1. monoclinic ordered Ni₅Sn₀.₅Ge₀.₅ in C2/m: r²SCAN-L (remark: doubtful: it includes the strain energy of another functional's geometry) heat of formation -0.08 eV per atom
2. MgHgSe2 in P3m1: r²SCAN+D3(BJ) (remark: doubtful: it includes the strain energy of another functional's geometry) heat of formation -0.85 eV per atom
3. ZnFeP2O7 in P1: GAM heat of formation -1.78 eV per atom
4. tetragonal ordered GaP₀.₈Sb₀.₂ in I4̄m2: WC (remark: doubtful: it includes the strain energy of another functional's geometry) heat of formation -0.31 eV per atom
5. tetragonal gallium orthovanadate in I4₁/a: HSE06 hybrid DFT (remark: doubtful: it relaxed to a cell whose proportions differ from the given one's by over 8%) heat of formation -2.09 eV per atom
6. tetragonal BaZn₂GeSi in I4mm: HSE06 hybrid DFT heat of formation -0.37 eV per atom
7. cubic MgYScIn in F4̄3m: SG4 heat of formation -0.35 eV per atom
8. VRuRhZn in F-43m: DFT (PBEsol) heat of formation -0.36 eV per atom